First-principles data

(210)-oriented cubic perovskite FeSrO3 surface by DFT-r2SCAN => surface formation energy 1.2 J/m2
AlGeSe (R-3m), (0001) surface by r2SCAN+rVV10 => surface formation energy 0.1 J/m2
(111)-oriented In2RhCo surface (Fm-3m) by DFT-r2SCAN => surface formation energy 1.2 J/m2
(210)-oriented cubic double perovskite BiBaO3 surface by DFT-r2SCAN (remark: perhaps lowered by a distortion) => surface formation energy 0.7 J/m2
(10-13)-oriented AgSbTe surface (P3m1) by r2SCAN+rVV10 => surface formation energy 0.4 J/m2
(201)-oriented Ga4Fe2Li surface (P4/mmm) by DFT-r2SCAN => surface formation energy 1.2 J/m2
(11-22)-oriented Hg2Ti surface (P6/mmm) by r2SCAN+D4 => surface formation energy 1.0 J/m2
ZrMnNi (Amm2), (011) surface by DFT-r2SCAN => surface formation energy 2.0 J/m2
(20-1)-oriented FeCoTe2 surface (Pc) by DFT-r2SCAN (remark: may be polar) => surface formation energy 0.2 J/m2
(10-17)-oriented Sb2As2Se3 surface (R-3m) by r2SCAN+rVV10 => surface formation energy 0.4 J/m2
(111)-oriented AlMn2ReC surface (P4/mmm) by DFT-r2SCAN => surface formation energy 2.2 J/m2
MnSiO3 (P21/c), (120) surface by r2SCAN+U => surface formation energy 1.0 J/m2